Computed values

FeNbB (No. 189) was studied in r²SCAN, where its crystallographic density Dx equals 7.94 g/cm³, its E_hull (compound itself excluded from the hull) equals 62 meV atom⁻¹, its cohesive energy per atom equals 6.27 eV per atom and its total density of states (TDOS) at EF equals 0.40 per eV per atom.
CuGd3Si3 (No. 44) was studied in r²SCAN, where its crystallographic density Dx equals 6.99 g/cm³, its E_hull (compound itself excluded from the hull) equals 7 meV atom⁻¹, its cohesive energy per atom equals 5.05 eV per atom and its total density of states (TDOS) at EF equals 0.24 per eV per atom.